{"compound": "GaAl2NP2", "space_group": "P3m1", "method": "mBJ", "harmonic average of the effective mass of holes over crystal directions [m_e]": 0.370}
{"compound": "Rb2HgSiSe4", "space_group": "I-42m", "method": "DFT-PBEsol", "remark": "doubtful", "harmonic average of the effective mass of holes over crystal directions [m_e]": 1.262}
{"compound": "K2CdSnS4", "space_group": "I-42m", "method": "TASK", "harmonic average of the effective mass of holes over crystal directions [m_e]": 1.266}
{"compound": "Fr2Se2S", "space_group": "Cmc2_1", "method": "DFT-PBEsol", "remark": "doubtful", "harmonic average of the effective mass of holes over crystal directions [m_e]": 3.199}